Within PBE0, Er₃Al₅O₁₂ garnet is found to have a high-frequency dielectric constant ε∞ of 3.28, a lowest Γ-point optical vibrational wavenumber of 90 1/cm and a highest zone-centre phonon wavenumber with the longitudinal-optical (LO) correction of 882 1/cm.